DFT results

With RPBE ΔSCF on r2SCAN+rVV10 geometries, we obtain for a surface Cu atom (bonded to 9 Cu, and to Br of the adsorbate; level with the adsorbate-free surface's top heavy atom; one of 10 alike) beside reacted SnBr4 (split into Br2Sn (on Cu) and 2 × Br (on Cu)) on bare Cu(111) (coverage 1.14 per nm²) (remark: its lab check passed, but had no case like this; other products may be lower) a Cu 2p3/2 core-level binding energy relative to EF (calibrated against one experimental peak) of 932.66 eV and a ΔEB(Cu 2p3/2) relative to the substrate line of -0.15 eV.